r²SCAN run on SrRhSi6 (space group P4/mmm) finished: mean density of states in a window of roughly ±0.2 eV centred on EF = 0.160 states/eV per atom